Calculated properties

PBEsol gives rock-salt HfC in Fm-3m a density of states within about 0.4 eV of the Fermi level of 0.148 states/eV per atom, a Drude plasma energy (mean over directions) of 3.529 eV and a resistivity times mean free path, ρλ (mean over directions) of 27.29 10⁻¹⁶ Ω m².
PBEsol gives C on the B site in TiCrB<sub>4</sub> in P6/mmm (25% C substitution) a density of states within about 0.4 eV of the Fermi level of 0.530 states/eV per atom, a spin polarisation near the Fermi level of 33.37 %, a net spin moment of the cell of 1.918 μB and a largest spin moment on one atom of 1.731 μB.
PBE gives Ge on the Al site in GaAlNP in R3m (1/7 substitution) a density of states within about 0.4 eV of the Fermi level of 0.117 states/eV per atom.
PBEsol predicts that rock salt tantalum carbide (remark: doubtful) has a density of states within about 0.4 eV of the Fermi level of 0.306 states/eV per atom.
PBEsol gives Li<sub>2</sub>AuGa in F-43m a density of states within about 0.4 eV of the Fermi level of 0.302 states/eV per atom.
PBE gives a neutral Ga-on-Al antisite in Ti<sub>2</sub>GaAl in Cmmm (calculated in a cell of 32 atoms) a density of states within about 0.4 eV of the Fermi level of 0.817 states/eV per atom.
PBE+D3 gives Bi substituting for Ge in GeSi2C2Sn in I-4m2 (1 in 5) a density of states within about 0.4 eV of the Fermi level of 0.143 states/eV per atom.
PBEsol predicts that the neutral Zr vacancy in Hf<sub>2</sub>Zr<sub>2</sub>CN<sub>3</sub> in R-3m (calculated in a cell of 32 atoms) has a density of states within about 0.4 eV of the Fermi level of 0.237 states/eV per atom.
PBE gives Sb on the W site in WTaTe<sub>4</sub> in P-6m2 (1/4 substitution) (remark: doubtful) a density of states within about 0.4 eV of the Fermi level of 0.607 states/eV per atom.
PBE gives HfZrNb<sub>2</sub>W<sub>2</sub> in Pmma (remark: doubtful) a density of states within about 0.4 eV of the Fermi level of 0.863 states/eV per atom.
RPBE predicts that LiCd in R-3m has a density of states within about 0.4 eV of the Fermi level of 0.377 states/eV per atom.
r2SCAN gives the neutral O interstitial in tantalum in Im-3m (calculated in a cell of 32 atoms) a density of states within about 0.4 eV of the Fermi level of 1.075 states/eV per atom.
PBEsol gives Al on the Si site (next to 6 Co and 3 Pd) in CoPdSi in P-62m (1/9 substitution) a density of states within about 0.4 eV of the Fermi level of 0.809 states/eV per atom, a spin polarisation near the Fermi level of -31.68 % and a largest spin moment on one atom of 0.633 μB.
PBEsol predicts that O on the N site in ScHfCN in R3m (14.3% O substitution) (remark: doubtful: the average over energy may be far from the value at the Fermi level itself, and can even change the other way) has a density of states within about 0.4 eV of the Fermi level of 0.102 states/eV per atom.
WC gives ZrNi<sub>4</sub>As<sub>2</sub> in P4<sub>2</sub>/mnm a density of states within about 0.4 eV of the Fermi level of 0.725 states/eV per atom.
r2SCAN gives lead in Fm-3m (remark: doubtful) a density of states within about 0.4 eV of the Fermi level of 0.550 states/eV per atom.
SCAN gives the neutral Au vacancy (next to 9 Au and 3 Sn) in Au<sub>5</sub>Sn in R32 (calculated in a cell of 24 atoms) (remark: doubtful) a density of states within about 0.4 eV of the Fermi level of 0.303 states/eV per atom.
PBEsol predicts that Hg on the In site (site 1 of 2) in CuIn<sub>2</sub>Te<sub>4</sub> in I-4 (1/10 substitution) (remark: doubtful) has a density of states within about 0.4 eV of the Fermi level of 0.472 states/eV per atom.
PBE gives WSnS2Se2 in P3m1 a density of states within about 0.4 eV of the Fermi level of 0.248 states/eV per atom.
r2SCAN gives W on the Ta site in TaPbSe<sub>2</sub> in P-6m2 (25% W substitution) (remark: doubtful) a density of states within about 0.4 eV of the Fermi level of 0.232 states/eV per atom.
r2SCAN predicts that Pt4Ni2Si3 in Amm2 has a density of states within about 0.4 eV of the Fermi level of 0.222 states/eV per atom.
LAK gives Cu substituting for Pd in Pd in Fm-3m (12.5% Cu) a density of states within about 0.4 eV of the Fermi level of 1.278 states/eV per atom.
AM05 gives a neutral Bi-on-W antisite in WAlBi in I4mm (27-atom cell) a density of states within about 0.4 eV of the Fermi level of 0.388 states/eV per atom.
LDA predicts that neutral interstitial Nb in niobium diselenide in P6<sub>3</sub>/mmc (calculated in a cell of 36 atoms) has a density of states within about 0.4 eV of the Fermi level of 0.567 states/eV per atom.